According to r2SCAN, the (10-10) hexagonal Sc3PbN2 surface (space group P6_3/mmc) has a work function of 3.03 eV. At the r2SCAN level, the (111) orthorhombic CoGe2 surface (space group Cmce) (no spin) shows a work function of 4.63 eV.